Simulation summary

Compound  Symmetry  Functional  Curie temperature [K]  Mean field temperature [K]  Curie Weiss temperature [K]  Magnon bandwidth [meV]  Spin wave stiffness [meV Å²]  Exchange stiffness [pJ/m]
ScZrFe2  P4/mmm  DFT (r2SCAN)  761  1230  1230  904  1010  16